Calculated properties

Within PBEsol on r²SCAN+rVV10 geometries, Nb_Ti substitutional defect at the 180° DW on (100) in tetragonal PbTiO3 (with a and b clamped to SrTiO3, charge +1, defect at (0.5, 0.5, 0.5) of the non-polar parent's cell, one defect per 65 Å² of wall, wall moving held flat) (remark: not checked against measurements) is found to have a barrier for the same area of wall without the defect of 0.317 eV.
Hf(cyclo[C(CH2)CHCHCHCH]) adsorbed on Si-terminated HfSi(210) (axes b < c < a) was studied in RPBE//rev-vdW-DF2 (remark: the same calculation in rev-vdW-DF2 missed its lab check), where its formation energy (against Hf(s), CH4(g) and H2(g)) equals 6.69 eV.
Within CCSD(T)//ωB97X-D3(BJ), dissociative electron capture by gaseous RuOI2 to give RuI2⁻ and atomic oxygen (remark: not checked against measurements; some of this molecule's thresholds have a large triples correction; a ground state's spin is unsure) is found to have a thermochemical threshold energy at 0 K of 1.67 eV.
An O atom (bonded to 3 In and 1 Zn at 1.98 to 2.18 Å) in amorphous In-Zn oxide (In:Zn = 1:1) (defect-free, quenched sample 1) was studied in r²SCAN (remark: such values missed their lab check; a learned potential made the glass), where its quadrupole coupling C_Q of ¹⁷O equals 1.84 MHz and its field-gradient asymmetry η equals 0.23.